Computed values

| formula | symmetry | system | theory | result | experiment |
|---|---|---|---|---|---|
| ordered In0.25Ga0.75Te | P3m1 | in the unit cell of InGa3Se4 | PBE+D3(BJ) | lowest zone-center optical phonon frequency (negative if imaginary) 29.18 1/cm | - |
| D03 Fe3Si | - | - | revPBE | net magnetic moment μ 1.19 μB/atom | saturation moment per atom = 1.15 μB (D0_3, polycrystal, 300 K, MPMS magnetometry) |